Relaxed structures from a DFT study of interstitial Na at the 90° Shockley partial in Si (Fd-3m)

They can include metastable forms and reference structures, such as a clean host or a free molecule. Learned potentials proposed many of the starting structures, and made any amorphous part.

The defect in the dipole's cell (NaSi576, charge +1), relaxed in r2SCAN:
577
Lattice="18.8602 -18.9094 0.0129 21.0645 18.9094 -0.0214 0 0 15.3992" pbc="T T T"
Si 19.647 -16.149 0.018
Si 21.834 -15.347 0.019
Si 15.078 -12.994 0.014
Si 21.742 -12.99 0.013
Si 17.299 -12.202 0.016
Si 23.926 -12.16 0.012
Si 10.553 -9.856 0.015
Si 17.262 -9.838 0.012
Si 23.9 -9.818 0.008
Si 19.487 -9.056 0.011
Si 19.51 -6.697 0.012
Si 26.129 -6.697 0.001
Si 8.26 -5.883 0.009
Si 15.069 -5.896 0.005
Si 21.736 -5.913 0.009
Si 28.344 -5.93 0.023
Si 21.825 -3.558 0.01
Si 28.393 -3.582 0.035
Si 15.163 -3.53 0.004
Si 3.685 -2.757 0.019
Si 17.435 -2.757 0.005
Si 24.058 -2.786 0.005
Si 17.726 -0.407 0.013
Si 1.091 0.397 0.029
Si 19.962 0.399 -0.004
Si 20.248 2.748 0.006
Si 34.037 2.706 0.018
Si 7.341 2.791 0.001
Si 13.741 2.896 0.017
Si 22.496 3.547 0.006
Si 29.335 3.512 0.048
Si 15.95 3.606 0.007
Si 36.243 3.551 0.005
Si 16.013 5.941 0.01
Si 22.611 5.905 0.004
Si 29.36 5.89 0.017
Si 18.224 6.71 0.004
Si 24.855 6.682 0.007
Si 31.624 6.654 -0.002
Si 24.891 9.048 0.003
Si 11.645 9.064 -0.009
Si 18.249 9.055 0.006
Si 13.85 9.825 0.026
Si 20.456 9.849 -0.001
Si 27.126 9.83 0.014
Si 20.426 12.204 -0.003
Si 27.104 12.206 0.001
Si 16.029 12.93 -0.01
Si 22.634 12.994 -0.005
Si 22.542 15.353 -0.008
Si 18.119 16.131 -0.01
Si 3.355 -0.398 0.08
Si 7.631 0.428 0.071
Si 13.831 12.159 0.059
Si 30.617 -2.86 0.156
Si 13.344 0.614 0.263
Si 31.251 -0.642 0.677
Si 11.132 0.618 1.254
Si 33.418 -0.619 1.681
Si 11.717 -3.424 1.805
Si 10.577 2.869 1.76
Si 16.336 -16.146 1.944
Si 18.535 -15.343 1.944
Si 18.428 -12.988 1.938
Si 25.026 -12.958 1.923
Si 13.902 -12.255 1.937
Si 20.634 -12.197 1.937
Si 13.894 -9.862 1.929
Si 20.598 -9.842 1.933
Si 27.188 -9.818 1.907
Si 16.133 -9.063 1.939
Si 29.406 -9.095 1.926
Si 9.432 -9.04 1.943
Si 22.806 -9.044 1.935
Si 29.403 -6.775 1.934
Si 16.163 -6.687 1.941
Si 22.83 -6.695 1.933
Si 9.435 -6.635 1.93
Si 18.409 -5.91 1.938
Si 25.047 -5.915 1.927
Si 11.687 -5.823 1.869
Si 25.13 -3.564 1.931
Si 4.837 -3.535 1.948
Si 18.506 -3.546 1.942
Si 33.768 -2.916 1.935
Si 20.756 -2.756 1.935
Si 14.053 -2.701 1.908
Si 21.01 -0.403 1.924
Si 27.583 -0.439 1.89
Si 23.27 0.397 1.893
Si 37.727 0.404 1.92
Si 23.598 2.744 1.923
Si 4.079 2.761 1.933
Si 16.96 2.756 1.938
Si 32.742 3.385 1.927
Si 19.186 3.547 1.935
Si 25.89 3.503 1.937
Si 6.229 3.609 1.905
Si 12.71 3.732 1.921
Si 32.726 5.802 1.921
Si 19.294 5.902 1.93
Si 25.98 5.878 1.924
Si 12.734 6.039 1.931
Si 14.949 6.74 1.935
Si 21.517 6.699 1.93
Si 8.343 6.769 1.862
Si 28.265 9.038 1.939
Si 14.955 9.067 1.947
Si 21.555 9.058 1.927
Si 17.155 9.844 1.931
Si 23.779 9.847 1.926
Si 17.124 12.186 1.931
Si 23.757 12.211 1.924
Si 19.314 12.986 1.924
Si 25.98 13.009 1.926
Si 19.221 15.336 1.917
Si 21.405 16.142 1.917
Si 21.095 18.501 1.928
Si 31.598 -6.014 2.023
Si 27.349 -2.796 1.958
Si 7.06 -2.706 1.956
Si 14.523 -0.373 2.01
Si 4.484 0.414 2
Si 16.739 0.402 1.962
Si 30.388 2.648 2.031
Si 28.242 6.639 1.97
Si 31.586 -3.689 2.096
Si 6.796 -0.339 2.106
Si 29.846 0.306 2.345
Si 11.231 -0.341 3.461
Si 34.278 0.343 3.699
Si 9.468 3.685 3.695
Si 26.09 -9.07 3.839
Si 12.777 -9.032 3.846
Si 12.79 -6.632 3.824
Si 10.658 -2.648 3.753
Si 24.286 -0.409 3.828
Si 36.585 -0.419 3.79
Si 1.113 0.405 3.847
Si 26.504 0.375 3.785
Si 33.993 2.706 3.83
Si 13.682 2.784 3.828
Si 36.218 3.534 3.835
Si 22.623 5.907 3.849
Si 9.45 6.01 3.764
Si 24.87 6.688 3.849
Si 24.909 9.063 3.847
Si 20.417 12.193 3.849
Si 27.147 12.254 3.847
Si 22.623 12.984 3.847
Si 22.525 15.34 3.842
Si 18.118 16.142 3.841
Si 19.654 -16.146 3.869
Si 21.838 -15.341 3.87
Si 15.069 -13.01 3.858
Si 21.737 -12.991 3.862
Si 17.292 -12.213 3.86
Si 23.929 -12.194 3.857
Si 10.548 -9.871 3.862
Si 23.891 -9.851 3.856
Si 17.263 -9.849 3.858
Si 19.488 -9.061 3.858
Si 19.518 -6.702 3.857
Si 26.091 -6.744 3.851
Si 28.307 -6.043 3.855
Si 15.051 -5.871 3.864
Si 21.742 -5.907 3.856
Si 8.323 -5.804 3.864
Si 28.328 -3.736 3.866
Si 21.841 -3.553 3.853
Si 34.83 -3.621 3.889
Si 15.121 -3.494 3.87
Si 8.312 -3.389 3.853
Si 3.66 -2.767 3.864
Si 24.068 -2.763 3.851
Si 17.413 -2.744 3.869
Si 3.343 -0.406 3.87
Si 17.707 -0.394 3.926
Si 13.426 0.426 3.901
Si 19.973 0.397 3.882
Si 20.261 2.748 3.858
Si 26.98 2.7 3.882
Si 7.296 2.894 3.856
Si 22.51 3.544 3.852
Si 15.897 3.555 3.858
Si 29.358 5.819 3.915
Si 15.99 5.907 3.86
Si 31.61 6.633 3.854
Si 18.206 6.688 3.854
Si 11.642 6.775 3.852
Si 18.238 9.037 3.852
Si 11.639 9.095 3.859
Si 13.857 9.816 3.879
Si 20.445 9.838 3.853
Si 27.149 9.862 3.857
Si 13.845 12.138 3.914
Si 16.025 12.948 3.866
Si 30.465 -2.881 4.03
Si 29.319 3.418 3.98
Si 7.706 0.604 4.122
Si 29.902 -0.638 4.557
Si 9.908 0.609 5.124
Si 27.682 -0.62 5.527
Si 10.444 2.853 5.627
Si 11.707 -3.435 5.738
Si 33.419 -0.437 5.719
Si 37.71 0.396 5.708
Si 8.358 6.75 5.714
Si 21.114 18.509 5.743
Si 16.306 -16.155 5.786
Si 18.514 -15.356 5.791
Si 18.416 -12.997 5.789
Si 25.025 -12.943 5.796
Si 13.944 -12.207 5.782
Si 20.625 -12.207 5.788
Si 20.588 -9.852 5.786
Si 13.916 -9.831 5.769
Si 27.195 -9.827 5.76
Si 22.795 -9.061 5.78
Si 29.4 -9.065 5.795
Si 9.43 -9.049 5.789
Si 16.151 -9.048 5.781
Si 16.178 -6.681 5.778
Si 22.814 -6.715 5.782
Si 29.397 -6.742 5.803
Si 9.434 -6.647 5.785
Si 31.602 -6.004 5.846
Si 18.423 -5.907 5.781
Si 25.025 -5.946 5.776
Si 11.68 -5.833 5.763
Si 4.822 -3.552 5.78
Si 25.083 -3.611 5.78
Si 18.526 -3.548 5.779
Si 27.293 -2.902 5.771
Si 20.776 -2.753 5.78
Si 33.708 -2.799 5.786
Si 7.03 -2.709 5.77
Si 14.013 -2.696 5.818
Si 21.056 -0.403 5.791
Si 4.325 0.409 5.821
Si 16.576 0.408 5.848
Si 23.295 0.403 5.775
Si 16.947 2.75 5.786
Si 4.084 2.773 5.782
Si 23.594 2.752 5.781
Si 19.182 3.54 5.779
Si 25.868 3.529 5.785
Si 32.862 3.508 5.786
Si 6.239 3.631 5.8
Si 12.656 3.586 5.754
Si 12.702 5.931 5.762
Si 19.292 5.898 5.778
Si 25.971 5.894 5.78
Si 32.787 5.881 5.774
Si 14.914 6.697 5.785
Si 21.519 6.689 5.775
Si 28.228 6.662 5.809
Si 14.937 9.036 5.801
Si 21.555 9.049 5.774
Si 28.259 9.048 5.786
Si 17.145 9.814 5.778
Si 23.78 9.834 5.773
Si 17.125 12.154 5.776
Si 23.753 12.199 5.768
Si 19.309 12.986 5.772
Si 25.973 12.994 5.77
Si 19.223 15.342 5.768
Si 21.41 16.146 5.767
Si 31.582 -3.682 5.904
Si 6.531 -0.374 5.882
Si 14.256 -0.334 5.948
Si 30.638 2.678 5.888
Si 31.236 0.373 6.182
Si 9.814 -0.373 7.308
Si 26.768 0.333 7.54
Si 10.408 -2.681 7.595
Si 24.444 -0.413 7.642
Si 34.525 0.37 7.602
Si 9.465 3.678 7.587
Si 9.442 6 7.641
Si 19.648 -16.149 7.716
Si 21.835 -15.347 7.717
Si 15.076 -12.996 7.713
Si 21.741 -12.99 7.712
Si 17.297 -12.201 7.715
Si 23.925 -12.16 7.711
Si 10.551 -9.865 7.715
Si 17.263 -9.837 7.711
Si 23.899 -9.819 7.708
Si 12.786 -9.053 7.696
Si 19.488 -9.052 7.711
Si 26.107 -9.038 7.685
Si 12.813 -6.667 7.674
Si 19.517 -6.692 7.711
Si 26.126 -6.699 7.701
Si 8.26 -5.884 7.708
Si 15.068 -5.897 7.704
Si 21.745 -5.903 7.708
Si 28.339 -5.933 7.723
Si 28.384 -3.588 7.733
Si 34.812 -3.636 7.687
Si 8.186 -3.511 7.697
Si 15.164 -3.531 7.703
Si 21.847 -3.544 7.709
Si 3.685 -2.757 7.718
Si 17.436 -2.757 7.704
Si 24.081 -2.754 7.701
Si 17.73 -0.407 7.711
Si 36.735 -0.413 7.662
Si 1.095 0.398 7.726
Si 19.968 0.398 7.693
Si 20.254 2.747 7.706
Si 27.023 2.693 7.668
Si 34.023 2.704 7.712
Si 7.342 2.791 7.7
Si 13.739 2.896 7.716
Si 29.332 3.431 7.744
Si 22.504 3.544 7.706
Si 36.232 3.549 7.703
Si 15.948 3.607 7.707
Si 29.364 5.828 7.72
Si 16.013 5.942 7.71
Si 22.615 5.902 7.704
Si 31.611 6.643 7.698
Si 11.646 6.742 7.683
Si 18.224 6.71 7.703
Si 24.859 6.678 7.706
Si 24.893 9.045 7.703
Si 11.644 9.064 7.691
Si 18.249 9.055 7.705
Si 13.849 9.827 7.727
Si 20.456 9.848 7.698
Si 27.128 9.827 7.712
Si 20.426 12.203 7.696
Si 27.105 12.203 7.7
Si 16.023 12.939 7.69
Si 22.634 12.994 7.694
Si 22.543 15.353 7.691
Si 18.109 16.132 7.69
Si 3.358 -0.398 7.779
Si 7.632 0.428 7.77
Si 13.828 12.16 7.761
Si 30.597 -2.853 7.861
Si 13.342 0.614 7.962
Si 31.137 -0.611 8.371
Si 11.131 0.618 8.954
Si 33.348 -0.61 9.359
Si 11.717 -3.424 9.504
Si 10.576 2.869 9.46
Si 16.336 -16.146 9.636
Si 18.535 -15.343 9.641
Si 18.428 -12.987 9.636
Si 25.026 -12.958 9.622
Si 13.902 -12.255 9.636
Si 20.635 -12.197 9.635
Si 13.894 -9.862 9.628
Si 20.599 -9.841 9.632
Si 27.187 -9.818 9.607
Si 16.134 -9.063 9.638
Si 29.405 -9.096 9.626
Si 9.432 -9.041 9.641
Si 22.806 -9.043 9.634
Si 29.401 -6.777 9.633
Si 16.164 -6.686 9.64
Si 22.832 -6.693 9.632
Si 9.436 -6.637 9.629
Si 18.411 -5.908 9.636
Si 25.047 -5.911 9.626
Si 11.686 -5.823 9.568
Si 25.135 -3.56 9.627
Si 4.838 -3.535 9.647
Si 18.511 -3.545 9.639
Si 33.75 -2.899 9.63
Si 20.762 -2.753 9.629
Si 14.053 -2.701 9.607
Si 21.032 -0.401 9.611
Si 27.608 -0.433 9.58
Si 23.301 0.391 9.559
Si 37.73 0.405 9.604
Si 23.615 2.739 9.619
Si 4.08 2.761 9.632
Si 16.96 2.756 9.635
Si 32.739 3.385 9.627
Si 19.186 3.547 9.631
Si 25.91 3.492 9.614
Si 6.23 3.609 9.604
Si 12.709 3.732 9.621
Si 32.726 5.801 9.618
Si 19.294 5.901 9.628
Si 25.987 5.869 9.62
Si 12.734 6.039 9.631
Si 14.948 6.74 9.635
Si 21.518 6.698 9.626
Si 8.343 6.769 9.562
Si 28.268 9.03 9.636
Si 14.954 9.067 9.646
Si 21.555 9.057 9.626
Si 17.154 9.844 9.628
Si 23.78 9.847 9.624
Si 17.123 12.186 9.625
Si 23.758 12.211 9.622
Si 19.314 12.986 9.621
Si 25.981 13.009 9.624
Si 19.22 15.336 9.611
Si 21.405 16.142 9.613
Si 21.097 18.501 9.621
Si 31.592 -6.009 9.724
Si 27.351 -2.789 9.658
Si 7.06 -2.706 9.655
Si 14.522 -0.373 9.707
Si 4.486 0.415 9.699
Si 16.737 0.402 9.657
Si 30.389 2.644 9.727
Si 28.249 6.63 9.656
Si 31.573 -3.683 9.795
Si 6.797 -0.339 9.806
Si 29.802 0.341 10.031
Si 11.231 -0.341 11.161
Si 34.294 0.341 11.353
Si 26.483 0.381 11.448
Si 9.468 3.685 11.395
Si 26.09 -9.07 11.539
Si 12.778 -9.03 11.545
Si 26.091 -6.743 11.55
Si 12.791 -6.631 11.523
Si 24.065 -2.763 11.545
Si 10.658 -2.648 11.452
Si 24.271 -0.409 11.518
Si 36.597 -0.418 11.473
Si 1.114 0.405 11.542
Si 34.007 2.704 11.518
Si 13.682 2.784 11.527
Si 22.51 3.542 11.539
Si 36.227 3.535 11.532
Si 22.623 5.906 11.546
Si 9.45 6.01 11.464
Si 24.87 6.688 11.539
Si 18.238 9.037 11.55
Si 24.909 9.063 11.543
Si 27.148 9.864 11.55
Si 20.417 12.193 11.547
Si 27.147 12.255 11.544
Si 22.624 12.984 11.545
Si 22.525 15.34 11.539
Si 18.121 16.142 11.535
Si 19.654 -16.146 11.567
Si 21.839 -15.341 11.569
Si 15.072 -13.009 11.555
Si 21.737 -12.991 11.561
Si 17.295 -12.212 11.559
Si 23.929 -12.194 11.557
Si 10.55 -9.869 11.561
Si 23.89 -9.851 11.555
Si 17.264 -9.848 11.557
Si 19.489 -9.061 11.557
Si 19.517 -6.702 11.556
Si 28.308 -6.045 11.554
Si 15.052 -5.87 11.562
Si 21.741 -5.908 11.555
Si 8.323 -5.803 11.562
Si 28.327 -3.738 11.562
Si 21.839 -3.553 11.551
Si 34.833 -3.623 11.57
Si 15.122 -3.493 11.568
Si 8.312 -3.388 11.553
Si 3.66 -2.767 11.563
Si 17.413 -2.744 11.564
Si 3.343 -0.406 11.568
Si 17.707 -0.394 11.618
Si 13.426 0.426 11.6
Si 19.974 0.397 11.564
Si 20.26 2.748 11.552
Si 26.984 2.702 11.577
Si 7.296 2.894 11.556
Si 15.898 3.555 11.556
Si 29.359 5.828 11.611
Si 15.991 5.907 11.559
Si 31.613 6.637 11.55
Si 18.206 6.688 11.552
Si 11.642 6.775 11.552
Si 11.639 9.094 11.559
Si 13.857 9.816 11.578
Si 20.446 9.837 11.551
Si 13.845 12.138 11.609
Si 16.026 12.947 11.559
Si 30.456 -2.865 11.734
Si 29.329 3.429 11.67
Si 7.706 0.604 11.822
Si 29.898 -0.611 12.252
Si 9.907 0.609 12.824
Si 27.596 -0.646 13.2
Si 10.445 2.853 13.327
Si 11.708 -3.434 13.437
Si 33.525 -0.463 13.394
Si 37.716 0.396 13.399
Si 8.358 6.75 13.414
Si 21.118 18.509 13.439
Si 16.311 -16.155 13.484
Si 18.517 -15.356 13.49
Si 18.417 -12.998 13.488
Si 25.025 -12.943 13.495
Si 13.953 -12.2 13.481
Si 20.625 -12.208 13.487
Si 20.586 -9.854 13.485
Si 13.919 -9.826 13.468
Si 27.195 -9.827 13.46
Si 22.794 -9.064 13.479
Si 29.401 -9.064 13.495
Si 9.431 -9.045 13.486
Si 16.153 -9.046 13.48
Si 16.178 -6.68 13.477
Si 22.809 -6.719 13.481
Si 29.4 -6.742 13.502
Si 9.434 -6.644 13.484
Si 25.02 -5.953 13.476
Si 31.607 -6.004 13.542
Si 18.421 -5.907 13.479
Si 11.681 -5.831 13.462
Si 4.822 -3.551 13.479
Si 25.07 -3.619 13.477
Si 18.521 -3.549 13.478
Si 27.284 -2.928 13.472
Si 20.769 -2.755 13.476
Si 33.726 -2.825 13.48
Si 7.03 -2.709 13.47
Si 14.014 -2.695 13.517
Si 21.032 -0.404 13.483
Si 4.323 0.408 13.52
Si 16.579 0.408 13.544
Si 23.261 0.409 13.452
Si 16.948 2.75 13.484
Si 4.083 2.773 13.482
Si 23.578 2.756 13.477
Si 19.182 3.54 13.475
Si 25.849 3.538 13.465
Si 32.906 3.524 13.483
Si 6.239 3.631 13.5
Si 12.657 3.586 13.454
Si 12.702 5.93 13.462
Si 19.292 5.898 13.476
Si 25.963 5.903 13.476
Si 32.797 5.894 13.47
Si 14.914 6.696 13.485
Si 21.519 6.689 13.472
Si 28.219 6.677 13.495
Si 14.938 9.036 13.499
Si 21.555 9.049 13.473
Si 28.256 9.06 13.483
Si 17.146 9.813 13.476
Si 23.78 9.835 13.471
Si 17.127 12.153 13.471
Si 23.753 12.199 13.467
Si 19.311 12.985 13.47
Si 25.973 12.994 13.469
Si 19.225 15.342 13.464
Si 21.412 16.145 13.465
Si 31.588 -3.681 13.592
Si 6.53 -0.374 13.582
Si 14.258 -0.333 13.646
Si 30.685 2.718 13.566
Si 31.379 0.361 13.805
Si 9.814 -0.373 15.008
Na 29.125 0.808 15.081
Si 10.408 -2.681 15.295
Si 26.58 0.31 15.261
Si 34.56 0.374 15.306
Si 9.465 3.678 15.287
Si 9.442 6 15.341
Si 12.789 -9.049 15.396
Si 26.108 -9.037 15.385
Si 12.814 -6.664 15.373
Si 34.826 -3.646 15.388
Si 8.186 -3.51 15.397
Si 24.316 -0.44 15.351
Si 36.761 -0.413 15.362
Si 26.958 2.717 15.371
Si 11.646 6.742 15.382
